{"compound": "monoclinic ordered Al0.5Ga0.5SbO4", "space_group": "Cm", "method": "SCAN", "remark": "doubtful: it includes the strain energy of another functional's geometry", "ΔE_mix vs. C2/m GaSbO4 and C2/m AlSbO4 [meV per atom]": 3.690}